DFT results

Calculations on fcc Ir(111) with a C coverage of 7.8 atoms/nm², randomly deposited and annealed (ensemble average over 2 supercells, each 102 Å² in surface area) with r2SCAN + Boltzmann transport (remark: this method missed its lab check) yield a diffusivity of surface scattering, 1 - p (0 if perfectly specular) of 0.819 and a surface-scattering contribution to the resistivity–thickness product per surface, thick-film limit of 4.80 μΩ cm nm.
With PBEsol + Boltzmann transport, we obtain for bcc Mo(110) roughened by 0.5 monolayer of its own atoms on random lattice sites (ensemble average over 2 supercells, each 112 Å² in surface area) (remark: the same calculation in r2SCAN missed its lab check) a diffusivity of surface scattering, 1 - p (0 if perfectly specular) of 0.789, an excess resistivity × film thickness per surface, thick-film limit, mean over current directions of 8.09 μΩ cm nm, a thickness-normalized surface resistivity contribution, Δρ·t per surface, thick film, [001] current direction of 9.49 μΩ cm nm and a thickness-normalized surface resistivity contribution, Δρ·t per surface, thick film, [1-10] current direction of 6.67 μΩ cm nm.